{"compound": "CHCHCHCHCHCHCC* → CHCHCHCC* + CHCHCH* on Cu(111)", "method": "harmonic transition-state theory on optB88-vdW//rev-vdW-DF2", "remark": "the same calculation in rev-vdW-DF2 missed its lab check on barriers", "log10 k_fwd (s⁻¹) at 200 °C": -1.7, "log10 k_fwd (s⁻¹) at 300 °C": 0.9, "log10 k_fwd (s⁻¹) at 400 °C": 2.7, "base-10 logarithm of the per-site reverse rate constant in s⁻¹ at 300 °C and unit coverages": 10.5}
{"compound": "loss of one F atom from adsorbed CH3F to the Mo(321) surface, leaving CH3* and F*", "method": "harmonic transition-state theory on r2SCAN+rVV10//rev-vdW-DF2", "remark": "the same calculation in rev-vdW-DF2 missed its lab check on barriers", "log10 k_fwd (s⁻¹) at 200 °C": 8.3, "log10 k_fwd (s⁻¹) at 300 °C": 8.9, "log10 k_fwd (s⁻¹) at 400 °C": 9.3, "base-10 logarithm of the per-site reverse rate constant in s⁻¹ at 300 °C and unit coverages": -18.8, "log₁₀ of the surface reaction probability per collision from the gas phase at 300 °C": -0.7}
{"compound": "CHC(O)CCHCHC* → CCHCHCCO* + CH* on Rh(211)", "method": "harmonic transition-state theory on optB88-vdW//rev-vdW-DF2", "remark": "the same calculation in rev-vdW-DF2 missed its lab check on barriers", "log10 k_fwd (s⁻¹) at 200 °C": 4.3, "log10 k_fwd (s⁻¹) at 300 °C": 5.9, "log10 k_fwd (s⁻¹) at 400 °C": 7.1, "base-10 logarithm of the per-site reverse rate constant in s⁻¹ at 300 °C and unit coverages": 3.2}
{"compound": "CH2OH(ads) → HCHO(ads) + H(ads) on Si-terminated C54-phase TiSi2(111)", "method": "harmonic transition-state theory on rev-vdW-DF2", "remark": "this method missed its lab check on barriers", "log10 k_fwd (s⁻¹) at 200 °C": 6.6, "log10 k_fwd (s⁻¹) at 300 °C": 7.6, "log10 k_fwd (s⁻¹) at 400 °C": 8.3, "base-10 logarithm of the per-site reverse rate constant in s⁻¹ at 300 °C and unit coverages": 2.0}
{"compound": "reaction W((CH3)3CN)* → W* + (CH3)3CN* on Si-terminated tetragonal WSi2(112)", "method": "harmonic transition-state theory on optB88-vdW//rev-vdW-DF2", "remark": "the same calculation in rev-vdW-DF2 missed its lab check on barriers; no saddle was found on the path", "log10 k_fwd (s⁻¹) at 200 °C": -1.6, "log10 k_fwd (s⁻¹) at 300 °C": 0.9, "log10 k_fwd (s⁻¹) at 400 °C": 2.7, "base-10 logarithm of the per-site reverse rate constant in s⁻¹ at 300 °C and unit coverages": 9.7}
{"compound": "the reaction CH3C(CH2)C(CH2)CH2* → CH3C(CH)C(CH2)CH2* + H* on Ru(10-15)", "method": "harmonic transition-state theory on r2SCAN+rVV10//rev-vdW-DF2", "remark": "the same calculation in rev-vdW-DF2 missed its lab check on barriers", "log10 k_fwd (s⁻¹) at 200 °C": 7.0, "log10 k_fwd (s⁻¹) at 300 °C": 8.0, "log10 k_fwd (s⁻¹) at 400 °C": 8.8, "base-10 logarithm of the per-site reverse rate constant in s⁻¹ at 300 °C and unit coverages": 5.4}
{"compound": "loss of one F atom from adsorbed CF3 to the Ir(211) surface, leaving CF2* and F*", "method": "harmonic transition-state theory on r2SCAN+rVV10//rev-vdW-DF2", "remark": "the same calculation in rev-vdW-DF2 missed its lab check on barriers", "log10 k_fwd (s⁻¹) at 200 °C": 12.0, "log10 k_fwd (s⁻¹) at 300 °C": 12.1, "log10 k_fwd (s⁻¹) at 400 °C": 12.2, "base-10 logarithm of the per-site reverse rate constant in s⁻¹ at 300 °C and unit coverages": 4.7}
{"compound": "SiCl3OH(a) → SiCl3(a) + OH(a) at the Si-terminated MoSi2(112) surface, tetragonal polymorph", "method": "harmonic transition-state theory on r2SCAN+rVV10//rev-vdW-DF2", "remark": "the same calculation in rev-vdW-DF2 missed its lab check on barriers", "log10 k_fwd (s⁻¹) at 200 °C": 1.9, "log10 k_fwd (s⁻¹) at 300 °C": 3.6, "log10 k_fwd (s⁻¹) at 400 °C": 4.8, "base-10 logarithm of the per-site reverse rate constant in s⁻¹ at 300 °C and unit coverages": -5.7, "log₁₀ of the surface reaction probability per collision from the gas phase at 300 °C": -8.5}
{"compound": "the reaction Co(tmeda)Cl* → Co(tmeda)* + Cl* on Si-terminated CoSi2(111)", "system": "tmeda: tetramethylethylenediamine", "method": "harmonic transition-state theory on r2SCAN+rVV10//rev-vdW-DF2", "remark": "the same calculation in rev-vdW-DF2 missed its lab check on barriers; no saddle was found on the path", "log10 k_fwd (s⁻¹) at 200 °C": 12.1, "log10 k_fwd (s⁻¹) at 300 °C": 12.4, "log10 k_fwd (s⁻¹) at 400 °C": 12.6, "base-10 logarithm of the per-site reverse rate constant in s⁻¹ at 300 °C and unit coverages": 8.7}
{"compound": "C2H4* → CH2CH* + H* on Al/Rh-terminated RhAl(110)", "method": "harmonic transition-state theory on rev-vdW-DF2", "remark": "this method missed its lab check on barriers", "log10 k_fwd (s⁻¹) at 200 °C": 6.2, "log10 k_fwd (s⁻¹) at 300 °C": 7.3, "log10 k_fwd (s⁻¹) at 400 °C": 8.0, "base-10 logarithm of the per-site reverse rate constant in s⁻¹ at 300 °C and unit coverages": 8.9, "log₁₀ of the surface reaction probability per collision from the gas phase at 300 °C": -0.2}
{"compound": "Ti(NH3)Br* → Ti(NH3)* + Br* on N/Ti-terminated TiN(100)", "method": "harmonic transition-state theory on optB88-vdW//rev-vdW-DF2", "remark": "the same calculation in rev-vdW-DF2 missed its lab check on barriers", "log10 k_fwd (s⁻¹) at 200 °C": 1.7, "log10 k_fwd (s⁻¹) at 300 °C": 3.8, "log10 k_fwd (s⁻¹) at 400 °C": 5.4}
{"compound": "*RuF5 + *AlCl2 → *RuF4 + *AlCl2F on Al-terminated RuAl(100)", "method": "harmonic transition-state theory on rev-vdW-DF2", "remark": "this method missed its lab check on barriers", "log10(kf/s⁻¹) at 200 °C, per site at unit coverages": 6.5, "log10(kf/s⁻¹) at 300 °C, per site at unit coverages": 7.6, "log10(kf/s⁻¹) at 400 °C, per site at unit coverages": 8.5, "base-10 logarithm of the per-site reverse rate constant in s⁻¹ at 300 °C and unit coverages": -15.0}
{"compound": "reaction star-C4* → CCC* + C* on Al/Co-terminated CoAl(110)", "system": "star-C4: three bare carbon atoms around a fourth", "method": "harmonic transition-state theory on RPBE//rev-vdW-DF2", "remark": "the program warned about an electronic state", "log10 k_fwd (s⁻¹) at 200 °C": 6.2, "log10 k_fwd (s⁻¹) at 300 °C": 7.5, "log10 k_fwd (s⁻¹) at 400 °C": 8.3, "base-10 logarithm of the per-site reverse rate constant in s⁻¹ at 300 °C and unit coverages": -3.3}
{"compound": "transfer of one hydrogen atom from adsorbed Mo(NH3) to the Mo/N-terminated β-Mo2N(001) surface to leave adsorbed Mo(NH2)", "method": "harmonic transition-state theory on r2SCAN+rVV10//rev-vdW-DF2", "remark": "the same calculation in rev-vdW-DF2 missed its lab check on barriers; the barrier may be too low, as DFT didn't follow the whole path", "log10 k_fwd (s⁻¹) at 200 °C": 5.2, "log10 k_fwd (s⁻¹) at 300 °C": 6.4, "log10 k_fwd (s⁻¹) at 400 °C": 7.2, "base-10 logarithm of the per-site reverse rate constant in s⁻¹ at 300 °C and unit coverages": 0.6}
{"compound": "formation of Ta(CH3O)2* and an adsorbed nitrogen atom from Ta(CH3O)2N* on nitrogen-terminated ε-TaN(10-11)", "method": "harmonic transition-state theory on rev-vdW-DF2", "remark": "this method missed its lab check on barriers", "log10 k_fwd (s⁻¹) at 200 °C": -1.9, "log10 k_fwd (s⁻¹) at 300 °C": 0.8, "log10 k_fwd (s⁻¹) at 400 °C": 2.7, "base-10 logarithm of the per-site reverse rate constant in s⁻¹ at 300 °C and unit coverages": 9.5}
{"compound": "WHCl5 + H → WCl5 + H2 reaction with all species adsorbed on W(110)", "method": "harmonic transition-state theory on RPBE//rev-vdW-DF2", "remark": "a pose with a barely broken bond is lower; only an estimate, as no saddle converged", "log10(kf/s⁻¹) at 200 °C, per site at unit coverages": -5.5, "log10(kf/s⁻¹) at 300 °C, per site at unit coverages": -2.4, "log10(kf/s⁻¹) at 400 °C, per site at unit coverages": -0.2}
{"compound": "the reaction CH3N* → CH3* + N* on Si-terminated Mo3Si(110)", "method": "harmonic transition-state theory on RPBE//rev-vdW-DF2", "log10 k_fwd (s⁻¹) at 200 °C": -5.7, "log10 k_fwd (s⁻¹) at 300 °C": -2.4, "log10 k_fwd (s⁻¹) at 400 °C": -0.1, "base-10 logarithm of the per-site reverse rate constant in s⁻¹ at 300 °C and unit coverages": -2.8}